Q: What does r2SCAN on r2SCAN+rVV10 geometries give for a Si atom (in H2ISi; bonded to 2 H and I, and to O of the surface) of reacted SiH2I2 (split into H2ISi (on La and O) and I (on La)) on adsorbate-free hexagonal La2O3(0001) (adsorption density 0.83 nm⁻²) (remark: other products may be lower; a little less sure, as it converged slowly)?
A: The final-state Bader charge of Si, including the core-hole charge is 1.83 e and the Bader electrons gained by the adsorbate upon core-hole creation (overestimates the charge transfer) is 0.31.

Q: What does r2SCAN on r2SCAN+rVV10 geometries give for a surface Si atom (bonded to 3 Co and 3 Si, and to C of the adsorbate; 0.1 Å below the adsorbate-free surface's top heavy atom) beside intact adsorbed NiCp2 on clean CoSi2(111) with the surface stacking sequence Si/Co/Si (adsorption density 0.91 nm⁻²) (remark: partly dissociated, with a bond stretched by over 18%)?
A: The Bader charge on Si in the ground state is 0.95 e and the final-state Bader charge of Si, including the core-hole charge is -0.07 e.

Task: estimate the r2SCAN on r2SCAN+rVV10 geometries result for a Si atom (in C4H13N2Si; bonded to H and 2 N, and to O of the surface) of the adsorbed product of the step O-H* + SiH(NMe2)3 → O-SiH(NMe2)2* + HNMe2 on hydroxylated wurtzite ZnO(10-10) (OH_t 3.0 nm⁻², OH_br 3.0 nm⁻², H2O 3.0 nm⁻²) (adsorption density 0.75 nm⁻²) (remark: the product may have lower forms).
Answer: Bader charge on Si in the ground state 3.00 e, final-state Bader charge of Si, including the core-hole charge 2.83 e and Bader electrons gained by the adsorbate upon core-hole creation (overestimates the charge transfer) 0.26

Task: estimate the r2SCAN on r2SCAN+rVV10 geometries result for a Si atom (in CH3Cl2Si; bonded to C and 2 Cl, and to O of the surface) of reacted SiMeCl3 (split into CH3Cl2Si (on O) and Cl (on Hf)) on amorphous HfO2 surface with OH at an areal density of 6.7 nm⁻² (adsorption density 0.84 nm⁻²) (remark: one small patch, and a learned potential made the glass; other products may be lower).
Answer: Bader charge on Si in the ground state 2.94 e, final-state Bader charge of Si, including the core-hole charge 2.44 e and Bader electrons gained by the adsorbate upon core-hole creation (overestimates the charge transfer) 0.28

Task: estimate the r2SCAN on r2SCAN+rVV10 geometries result for a surface Si atom (bonded to 3 N, and to C of the adsorbate; 0.2 Å below the adsorbate-free surface's top heavy atom; Si-N 1.61 to 1.79 Å, Si-adsorbate C 1.95 Å) beside reacted hexafluorobutadiene (split into C2F3 (on N and Si), C2F2 (on N and Si) and F (on Si)) on adsorbate-free β-Si3N4(0001) (adsorption density 0.67 nm⁻²) (remark: the surface is metastable, as it has a lower form; other products may be lower).
Answer: Bader charge on Si in the ground state 2.99 e and final-state Bader charge of Si, including the core-hole charge 2.74 e

Q: What does r2SCAN on r2SCAN+rVV10 geometries give for a surface Si atom (bonded to 3 Si, and to N of the adsorbate; 1.4 Å below the adsorbate-free surface's top heavy atom) beside reacted HfCp(NMe2)3 (split into C9H17FHfN2 (with F from the slab, with no bond to the surface) and C2H6N (on Si)) on F/Si(100)-(2×1) (1 ML, one F per dimer atom) (adsorption density 0.85 nm⁻²) (remark: other products may be lower; less sure, as electrons probably drifted into a level that the hole pulls down)?
A: The final-state Bader charge of Si, including the core-hole charge is -0.21 e.

Task: estimate the r2SCAN on r2SCAN+rVV10 geometries result for a surface Si atom (bonded to 3 Ge, and to O of the adsorbate; 3.2 Å below the adsorbate-free surface's top heavy atom) beside reacted O2 (split into 2 × O (on Si)) on Si0.5Ge0.5(100)-(2×1) slab whose dimer atoms each carry one Cl (adsorption density 0.82 nm⁻²) (remark: one random arrangement of the alloy; other products may be lower).
Answer: Bader charge on Si in the ground state 1.17 e and final-state Bader charge of Si, including the core-hole charge 0.42 e

Task: estimate the r2SCAN on r2SCAN+rVV10 geometries result for a Si atom (bonded to 3 H and N, and to O of the surface) of intact adsorbed trisilylamine on hydroxylated anatase TiO2(001), with 4.7 terminal OH per nm² (coverage 0.78 per nm²) (remark: the real surface's full reconstruction is left out).
Answer: Bader charge on Si in the ground state 2.84 e, final-state Bader charge of Si, including the core-hole charge 2.29 e and Bader electrons gained by the adsorbate upon core-hole creation (overestimates the charge transfer) 0.33

Task: estimate the r2SCAN on r2SCAN+rVV10 geometries result for a Si atom (in C3H9Si; bonded to 3 C, and to O of the surface) of reacted SiMe3Cl (split into C3H9Si (on O) and Cl (on Y)) on fluorinated (111) face of bixbyite-structured Y2O3 carrying 3.1 bridging fluorine atoms per square nanometer (adsorption density 0.52 nm⁻²) (remark: other products may be lower).
Answer: Bader charge on Si in the ground state 2.90 e, final-state Bader charge of Si, including the core-hole charge 2.22 e and Bader electrons gained by the adsorbate upon core-hole creation (overestimates the charge transfer) 0.26